At the r2SCAN+rVV10 level, a freestanding (112)-oriented tetragonal Hf$_{0.5}$Zr$_{0.5}$O$_{2}$ (P42/nmc) thin film with a thickness of 7 cation layers (indexed on a 3.6 × 3.6 × 5.2 Å cell, Hf and Zr in alternate planes, bare) (remark: not checked against measurements; it may have no barrier to the lower form; only metastable) shows an effective coordination number in cation layer 1 (counted from the face with the higher vacuum level) of 5.2, an effective coordination number in cation layer 2 (counted from the face with the higher vacuum level) of 5.8, an effective coordination number in cation layer 3 (counted from the face with the higher vacuum level) of 6.6, an effective coordination number in cation layer 4 (counted from the face with the higher vacuum level) of 6.2, an effective coordination number in cation layer 5 (counted from the face with the higher vacuum level) of 6.6 and an effective coordination number in cation layer 6 (counted from the face with the higher vacuum level) of 5.8.
According to r2SCAN+rVV10, an m-HfO$_{2}$ (110) slab in vacuum (P21/c, 8 cation layers) (with 3 HCl taken up on each face per 38 Å² cell) (remark: not checked against measurements) has an effective coordination number in cation layer 1 (counted from the surface, mean of both faces) of 6.6, an effective coordination number in cation layer 2 (counted from the surface, mean of both faces) of 6.7, an effective coordination number in cation layer 3 (counted from the surface, mean of both faces) of 6.7 and an effective coordination number in cation layer 4 (counted from the surface, mean of both faces) of 6.8.
According to r2SCAN+rVV10, a substrate-free brookite-type TiO$_{2}$ film ((010) orientation, 6 cation layers) (indexed on a 9.2 × 5.4 × 5.1 Å cell, with 2 HF taken up on each face per 47 Å² cell) (remark: not checked against measurements; sensitive to the arrangement of H) has an effective coordination number in cation layer 1 (counted from the face with the higher vacuum level) of 5.0, an effective coordination number in cation layer 2 (counted from the face with the higher vacuum level) of 5.6, an effective coordination number in cation layer 3 (counted from the face with the higher vacuum level) of 5.8, an effective coordination number in cation layer 4 (counted from the face with the higher vacuum level) of 5.8, an effective coordination number in cation layer 5 (counted from the face with the higher vacuum level) of 5.6 and an effective coordination number in cation layer 6 (counted from the face with the higher vacuum level) of 5.0.
At the r2SCAN+rVV10 level, a freestanding (110)-oriented tetragonal ZrO$_{2}$ (P42/nmc) thin film with a thickness of 6 cation layers (indexed on a 3.6 × 3.6 × 5.2 Å cell, with 1 × (3 O replaced by 2 N) on each face per 26 Å² cell) (remark: not checked against measurements; it may have no barrier to the lower form; only metastable) shows an effective coordination number in cation layer 1 (counted from the surface, mean of both faces) of 4.9, an effective coordination number in cation layer 2 (counted from the surface, mean of both faces) of 6.2 and an effective coordination number in cation layer 3 (counted from the surface, mean of both faces) of 6.6.